Simulation summary

| compound | symmetry | theory | remark | energy of mixing from ZrTi2V and ZrMn2V in the P4/mmm structure [meV/atom] |
|---|---|---|---|---|
| Zr4Ti7MnV4 | I4mm | PBEsol | doubtful: the cell and its end members may not have kept one structure | -4.237 |